cubic Ru$_3$NiZr$_4$ in Im$\bar{3}$m, no. 229 / DFT-r2SCAN / ρ$_{calc}$: 8.81 g/cm^3 / decomposition energy ΔE$_d$ (compound minus competing phases): 52 meV/atom / cohesive energy (E$_{coh}$): 6.39 eV per atom / DOS at E$_F$: 0.39 per eV per atom
monoclinic BiSe$_2$ in C2/m, no. 12 / r2SCAN+D4 / ρ$_{calc}$: 7.21 g/cm^3 / decomposition energy ΔE$_d$ (compound minus competing phases): 17 meV/atom
Y3Bi2Se in C2/m / r2SCAN+rVV10 / V/N: 28.6 Å³/atom
cubic AlNbIr$_2$ in Fm$\bar{3}$m, no. 225 / DFT-PBEsol / magnetic moment: 0.00 μB per atom
tetragonal Zn$_8$Ni$_4$Mg in I4/mmm, no. 139 / DFT-r2SCAN / average interband ε$_2$ from 800 to 2500 nm: 14.4 / volume-normalized absorption cross-section of a small spherical particle in water, averaged over λ = 700–1350 nm: 5.2 μm² per μm³ / volume-normalized absorption cross-section of a small spherical particle in water, averaged over λ = 400–700 nm: 16.3 μm² per μm³
orthorhombic Zn$_9$Mg$_2$Ac$_3$ in Immm, no. 71 / r2SCAN+rVV10 / calculated band-gap energy: 0.00 eV
Mg4HgS5 in R3m / DFT-r2SCAN / highest principal lattice thermal conductivity (LTC) at room temperature from an r2SCAN phonon BTE calculation: 9.06 W m⁻¹ K⁻¹
wurtzite-derived Mg$_2$PN$_3$ / DFT-HSE06 / calculated minimum direct energy gap: 5.78 eV
rhombohedral RbTlS$_2$O$_8$ in R32, no. 155 / r2SCAN+rVV10 / magnetic moment: 0.00 μB per atom
Zn2Te3O8 in C2/c / r2SCAN+rVV10 / compression modulus: 55 GPa
monoclinic V$_3$AlO$_6$ in C2, no. 5, gap: own, wavelength: 193, period: 100, width: 30, height: 150 / r2SCAN+U, with independent particles / n (film, λ = 193 nm): 2.57 / thin-film extinction coefficient (k) at λ = 193 nm: 0.70
La2SeF4 in R-3m / DFT-r2SCAN / ΔE$_f$: -4.03 eV per atom
CsGaP in Immm / DFT-r2SCAN / phonon mean-free-path at a normalised accumulated thermal conductivity of 0.5 at room temperature (Peierls–Boltzmann equation, r²SCAN): 8.9 nm / fractional four-phonon contribution to the inverse lifetime of heat-carrying phonons at room temperature from Boltzmann transport theory at the r2SCAN level: 18.8 % / relative increase in r²SCAN κ$_{lat}$ at room temperature on removing phonon-isotope scattering: 0.6 %
monoclinic ReCs$_5$O$_6$(110) surface in C2/m, no. 12 / r2SCAN+rVV10 / specific surface energy: 0.43 J/m^2
Lu2Sn2O7 in Fd-3m / r2SCAN, Reuss's bound at 300 K / Reuss bulk modulus K$_R$ at room temperature (r2SCAN): 184.2 GPa
hexagonal CsV$_3$O$_{12}$Se$_2$ in P6$_3$, no. 173 / r2SCAN+U / compression modulus: 40 GPa